| Crystal | System | Method | Remark | Energy of the most strongly bound state found relative to the separated reactants [eV] | Reaction energy from the most strongly bound state found to the separated products [eV] |
|---|---|---|---|---|---|
| fluorinated β-Ga2O3(010) with 11.6 F/nm² | ligand transfer F* + PCl3 → Cl* + PFCl2, which hands Cl to a top Ga atom (originally bonded to 3 F and 2 O), A = 1.37 nm² per surface cell | RPBE//r2SCAN+rVV10 | not checked against measurements; the surface is metastable, as it has a lower form | 0.11 | -0.57 |